Within MACE-MPA-0 (machine-learned potential), a neutral vacant Na site (Va_Na) in NaLi₂BiBr₆ [R3, rhombohedral] (relative to the pure elements, supercell of 40 atoms) is found to have an E_form of 2.9 eV. CdIn2GeN4 [I-42m] was studied in MACE-MPA-0+D3(BJ) (machine-learned potential), where its compression modulus equals 130 GPa. Sn₇Si [P4̄m2, tetragonal] was studied in DFT-r2SCAN, where its a-axis length equals 4.537 Å, its unit-cell edge length c equals 12.89 Å, its crystal density equals 5.375 g/cm³, its mean nearest-neighbour distance equals 2.765 Å and its Si–neighbour distance averaged over the 4 closest atoms equals 2.677 Å. Within HSEsol, Hg₂ZnSTe₂(100) surface [I4̄m2, tetragonal] (film thickness 4.3 Å) is found to have a theoretical band gap of 1.7 eV.